Computed values

Mg0.875Zn0.125S–ZnSe0.25S0.75 heterointerface on a (001) Mg0.875Zn0.125S substrate; HSE06 with spin–orbit coupling; band offset CBM(ZnS0.75Se0.25) − CBM(Zn0.125Mg0.875S) -0.342 eV; band offset VBM(Zn0.125Mg0.875S) − VBM(ZnS0.75Se0.25) -1.163 eV; computed energy gap of Mg0.875Zn0.125S 4.291 eV; computed energy gap of ZnSe0.25S0.75 2.785 eV